Task: estimate the r2SCAN ΔSCF result for a defect pair of an In vacancy and Ga incorporated on the In sublattice in bixbyite diindium trioxide in Ia-3 (charge -1, on the In site with 6 O at 2.13 to 2.23 Å, atom: Ga with 5 O at 1.88 to 2.12 Å, part of the defect) (remark: such values missed their lab check, which had only other elements).
Answer: Ga 2p binding energy minus that of gallium substituting for indium in charge state 0 -0.37 eV, Ga 2p initial-state CLS vs. Ga_In (q = 0) -0.34 eV and final-state component of the Ga 2p CLS (vs. Ga_In with q = 0) -0.03 eV